DFT results

Compound & Symmetry & Case & Method & Remark & Enthalpy of formation [eV per atom] \\
\hline
K$_2$PbSiO$_4$ & No. 47 & - & PBE+D3 & doubtful: it includes the strain energy of another functional's geometry & -1.35 \\
NiInSi & No. 107 & - & PW91 & - & 0.04 \\
TaNbC & No. 156 & P3m1 order with 10% unlike pairs & MACE-MPA-0 (machine-learned potential) & - & -0.58 \\
Pb2SnHfO6 & P4/mmm & - & DFT (PBEsol) & - & -2.03 \\
VMnAl$_2$B$_2$ & No. 38 & - & PET-OMat-S (machine-learned potential) & - & -0.44 \\
V$_6$CN$_5$ & No. 10 & - & DFT (r2SCAN) & - & -1.09 \\
FePt$_2$Ge$_2$ & No. 63 & - & DFT (PBE) & - & -0.27 \\
Sr$_3$HfZrO$_7$ & No. 107 & - & MACE-MPA-0 (machine-learned potential) & - & -3.35 \\